o-hafnium dioxide (Pca2_1), (H_i + H_i) complex, charge +1, spin 1/2, about C1 symmetry, nucleus: Hf with 7 O at 2.05 to 2.22 Å, 4.63 Å from the atom with the most spin by r²SCAN on HSE06 geometries (remark: hardly checked against measurements for such a metal; this charge is never the stable one; the electron may be partly the host's own; the orbital term is left out, and may be large; the isotropic part lacks core polarization) -> ¹⁷⁷Hf isotropic hyperfine parameter a_iso 33.3 MHz, ¹⁷⁷Hf anisotropic hyperfine parameter b (A∥ = a + 2b) 0.86 MHz